First-principles data

crystal & symmetry & case & theory & average nearest-neighbor outward relaxation at the defect site [Å] & maximum atomic displacement in the host lattice [Å] \\
\hline
WMo3Se4Te4 & Pmm2 & neutral Se vacancy (next to 2 Mo and 1 W), 24-atom cell & r2SCAN+rVV10 & -0.067 & 0.142 \\